Simulation summary

HSE06 ΔSCF on r2SCAN+rVV10 geometries run on low-cristobalite SiO₂ (101) facet terminated by single silanols at 4.9/nm², C atom (in a molecule with no bond to the surface; bonded to 2 H, O and C; one of 4 alike) of intact adsorbed Si(OEt)4, 0.61 nm⁻² coverage (remark: not checked against measurements) finished: core-level C 1s binding-energy shift (relative to C bonded to 2 H, O and C in gaseous Si(OEt)4) = 0.45 eV
LAK + Boltzmann transport with a constant mean free path run on Ba₃Al₅ (P6₃/mmc), at the r2SCAN equilibrium geometry (remark: not checked against measurements) finished: relative resistivity change in a transverse magnetic field (orbital effect, averaged over three axes, B times mean free path of 100 T nm) = 2.8 %, relative resistivity change in a transverse magnetic field (orbital effect, averaged over three axes, B times mean free path of 1000 T nm) = 45 %, longitudinal orbital magnetoresistance Δρ/ρ at Bℓ = 100 T nm, averaged over three axes = 1.4 %, longitudinal orbital magnetoresistance Δρ/ρ at Bℓ = 1000 T nm, averaged over three axes = 17 %
r2SCAN+rVV10 run on bare monoclinic WO3(001), etch step HCl(g) → Cl (on 1 W) + H (on 1 O) (HCl splitting its H-Cl bond, starting over W and O), 1.08 nm² cell finished: ΔZPE of activation from the adsorbed state = -0.05 eV, ΔZPE‡ (separated reactants → TS) = 0.01 eV, ZPE correction to E_ads before reaction = 0.06 eV, zero-point energy correction to the reaction energy, from separated reactants to product = 0.10 eV
DFT (r2SCAN) run on amorphous 1:1:4 indium-gallium-zinc oxide, O atom (bonded to 1 Ga and 3 Zn; 2.90 Å from the defect) at an O vacancy holding one H (charge +1; as H on metal; the missing O was bonded to 1 In and 3 Zn; nearest metals Zn at 1.7 Å, Zn at 1.9 Å, In at 2.2 Å, Zn at 2.5 Å and Ga at 3.6 Å) (remark: such values missed their lab check; a learned potential made the glass) finished: ¹⁷O C_Q = -3.22 MHz, quadrupole asymmetry parameter η = 0.20
r2SCAN+rVV10 run on CoSi₂(111) (bare, Si-Co-Si termination), surface Co atom (bonded to H and 7 Si; 0.6 Å below the adsorbate-free surface's top heavy atom) beside reacted B2H6 (split into B2H5 (on Co and Si) and H (on Co)), 0.91 nm⁻² coverage (remark: other products may be lower) finished: d(Co–H) = 1.59 Å, shortest Co–Si bond = 2.25 Å, maximum bond distance r_max(Co–Si) = 2.35 Å
hybrid DFT (HSE06) run on Ga vacancy near the interface of Al2O3 on GaN(0001), 6.1-Å depth in GaN relative to interface 1, (0001) (Ga-polar) GaN face adjoining Al₂O₃, bonded to 4 N atoms (remark: one site in one model; the defect moves or rebonds away from this site; not converged with the cell's size; this method missed its lab check; includes rebonding) finished: Franck–Condon (vertical) charge transition level, +3 → +2, above the GaN valence band edge = 2.50 eV, reorganisation energy released in charge state +2 after vertical charge transition from +3 = 1.50 eV, Franck–Condon (vertical) charge transition level, +2 → +3, above the GaN valence band edge = 0.07 eV, reorganisation energy released in charge state +3 after vertical charge transition from +2 = 0.93 eV, ΔQ = (Σ mi ΔR_i²)^½ between charge states +3 and +2 = 5.8 amu^½ Å
rev-vdW-DF2 run on HBr adsorbed on Si-terminated tetragonal MoSi2(112) finished: change in zero-point energy upon adsorption = 0.02 eV, q_Bader(ads) = -0.09 e, ΔΦ (after minus before adsorption) at one adsorbate per 1.24 nm² = 0.25 eV, upper end of the adsorbate's harmonic vibrational spectrum = 2099 1/cm
optB88-vdW//rev-vdW-DF2 run on Ta(CH₃)(NH₃)Cl₂ on N-terminated ε-TaN(10-11) (remark: the same calculation in rev-vdW-DF2 missed its lab check; some starts fell apart, so it may be short-lived) finished: ΔE_form, energy zero set by solid Ta and CH₄, HCl, NH₃ and H₂ gases = -4.88 eV
DFT (r2SCAN) run on non-crystalline In₂O₃, O atom (bonded to 3 In at 2.07 to 2.14 Å), defect-free, melt-quenched sample 1 (remark: such values missed their lab check; a learned potential made the glass) finished: ¹⁷O C_Q = -4.07 MHz, quadrupole asymmetry parameter η = 0.89
TASK run on O vacancy near the interface of amorphous Al₂O₃ on the (001) surface of bixbyite In₂O₃, 0.0 Å into the bixbyite In2O3 from interface 1, at a site bonded to 1 Al + 2 In (remark: one site in one model; not converged with the cell's size; the same calculation in HSE06 missed its lab check) finished: +2/0 transition level above the VBM of bixbyite In₂O₃ = 1.67 eV
scalar-relativistic Hartree-Fock run on an isolated pair of neutral C and Pb atoms, lowest electronic state found, head-on collision, by centre-of-mass energy (remark: not checked against measurements) finished: r_min at 300 eV = 0.678 Å, r_min at 1000 eV = 0.4653 Å, r_min at 3000 eV = 0.3075 Å
CCSD(T)//PBE0-D3(BJ) run on the gas-phase reaction SiH3(NiPr2) + H2O → SiH2(NiPr2)(OH) + H2 finished: enthalpy of reaction at 298 K = -98.2 kJ/mol
ωB97M-V//ωB97X-D3(BJ) run on gas-phase dissociative ionization e⁻ + SiH2(NEtMe) → SiH(NEtMe) + H⁺ + 2 e⁻ (remark: not checked against measurements) finished: thermochemical reaction threshold ΔE(0 K) = 15.49 eV
HSE06 on r2SCAN geometries run on amorphous 1:2:1 indium-gallium-zinc oxide, O atom (bonded to 2 Ga and 1 Zn; 2.52 Å from the defect) at interstitial H (charge -1; as a hydroxyl; nearest metals Ga at 2.3 Å, Zn at 2.3 Å, In at 2.6 Å, Ga at 2.8 Å and Ga at 3.0 Å) (remark: such values missed their lab check; a learned potential made the glass; it may ionize in a larger cell; metals trap two of the electrons, and in HSE06 such forms are almost never as stable as charge +1) finished: ¹⁷O C_Q = 5.94 MHz
DFT (LDA) run on wurtzite polymorph of AlN, fully relaxed cell (remark: the same calculation in r2SCAN+rVV10 missed its lab check) finished: kt² = 7.9 %
r2SCAN-D4//ωB97X-D3(BJ) run on the reactant complex of the gas-phase oxidative addition MoCl4 + CH3OH → MoH(CH3O)Cl4, triplet (remark: not checked against measurements) finished: enthalpy at 298 K with respect to the infinitely separated reactants = -71.5 kJ/mol
LAK on r2SCAN geometries run on amorphous In-Ga-Zn oxide (In:Ga:Zn = 3:1:2), Ga atom (bonded to 5 O; 2.97 Å from the defect) at interstitial H (charge +1; as a hydroxyl; nearest metals In at 2.5 Å, Zn at 2.5 Å, Zn at 2.5 Å, Ga at 2.7 Å and Ga at 3.0 Å) (remark: such values missed their lab check; a learned potential made the glass; the sign means little, as η is near 1) finished: ⁷¹Ga NMR quadrupolar coupling parameter C_Q = 9.2 MHz
r2SCAN+rVV10 run on slab model of the monoclinic Hf₀.₅Zr₀.₅O₂ (111) surface (P21/c, free-standing, 3 cation layers), Hf and Zr occupying alternate planes, relaxed in-plane cell vectors, as-cleaved areas used, adsorbate-free (remark: not checked against measurements) finished: lower principal in-plane strain from the bulk's lattice (positive if tensile) = -3.91 %, higher principal in-plane strain from the bulk's lattice (positive if tensile) = -0.37 %, energy gained by relaxing the in-plane lattice = 53.3 meV per cation
LAK with a full core hole on r2SCAN geometries run on amorphous 10:1:1 indium-gallium-zinc oxide, O atom (neighbours Ga at 1.89 Å (which has 5 O), In at 2.16 Å (6 O), In at 2.26 Å (6 O), In at 2.33 Å (6 O)), no defects, quench #3, broadening = 1 eV, energy calibrated to expt. ZnO peak (remark: not checked against measurements; a learned potential made the glass) finished: O K-edge absorption cross section at the 1st of 4 peaks = 0.90 Mb, σ_peak (O K-edge, 2nd of 4 peaks) = 0.76 Mb, O K-edge NEXAFS cross section at the 3rd of 4 maxima = 0.55 Mb, O K-edge XAS peak cross-section (peak 4 of 4) = 0.38 Mb
HSE06 on r2SCAN geometries run on amorphous indium-zinc oxide (1:3 In:Zn), Zn atom (bonded to 4 O; 2.79 Å from the defect) at interstitial H (charge +1; as a hydroxyl; nearest metals Zn at 2.3 Å, Zn at 2.4 Å, Zn at 2.5 Å, Zn at 2.6 Å and Zn at 2.7 Å) (remark: such values missed their lab check; a learned potential made the glass) finished: zinc-67 quadrupolar coupling C_Q = 15.1 MHz
DFT (r2SCAN) run on low-density amorphous InGaZnO₄ (5.24 g/cm³), O atom (bonded to 1 Ga and 2 Zn; 3.95 Å from the defect) at an O vacancy (charge 0; the missing O was bonded to 2 In and 2 Zn; nearest metals In at 1.8 Å, In at 2.2 Å, Zn at 2.5 Å and Zn at 2.6 Å) (remark: such values missed their lab check; a learned potential made the glass) finished: ¹⁷O C_Q = 4.50 MHz, quadrupole asymmetry parameter η = 0.63
DFT (r2SCAN) run on amorphous indium-gallium oxide (1:2 In:Ga), O atom (bonded to 1 In and 2 Ga; 3.69 Å from the defect) at an O vacancy holding one H (charge -1; as H on metal; the missing O was bonded to 2 In and 1 Ga; nearest metals Ga at 1.5 Å, In at 2.0 Å, In at 2.4 Å, Ga at 3.0 Å and Ga at 3.4 Å) (remark: not checked against measurements; a learned potential made the glass; metals trap two of the electrons, and in HSE06 such forms are almost never as stable as charge +1; without the cell's charged background, about 0.2 eV higher per unit of positive charge; with the core hole its sign may differ) finished: initial-state contribution to the O 1s binding energy shift from the average over O atoms in the defect-free film = -0.20 eV, initial-state O 1s core-level binding energy shift relative to the same atom in the defect-free structure = -0.04 eV
hybrid DFT (HSE06) run on quartz-type germanium(IV) oxide, N atom occupying an O lattice site, charge 0, spin 1/2, about C1 symmetry, nucleus: N with 2 Ge at 1.82 to 1.83 Å, part of the defect and with the most spin finished: ¹⁴N Fermi contact hyperfine constant = 26.0 MHz, nitrogen-14 anisotropic hyperfine parameter (A∥ − a)/2 = 41.6 MHz, integrated spin magnetization in the atom's Voronoi volume = 0.924 electrons, atomic s spin population ρs (PAW sphere) = 0.021 electrons, p contribution to the site's PAW-sphere spin magnetisation = 0.575 electrons
optB88-vdW//rev-vdW-DF2 run on CO on the Al/Co-terminated (110) surface of CoAl (remark: the same calculation in rev-vdW-DF2 missed its lab check on binding energies) finished: Gibbs adsorption energy within the harmonic approximation at 200 °C and 10 Pa = -1.06 eV, Gibbs adsorption energy within the harmonic approximation at 300 °C and 10 Pa = -0.83 eV, Gibbs adsorption energy within the harmonic approximation at 400 °C and 10 Pa = -0.60 eV